DFT results

Compound, System, Method, Remark, Ordinary weak-field Hall coefficient at 295 K (negative if electron-like) (field along a) [×10⁻¹⁰ m³/C], Ordinary weak-field Hall coefficient at 295 K (negative if electron-like) (field along c) [×10⁻¹⁰ m³/C], Ordinary weak-field Hall coefficient at 295 K (negative if electron-like) (averaged over directions) [×10⁻¹⁰ m³/C]
alpha-pentatantalum trisilicide, r2SCAN structure, r2SCAN + Boltzmann transport with a constant relaxation time, this method missed its lab check on Hall coefficients for a constant mean free path, -4.59, -7.44, -5.54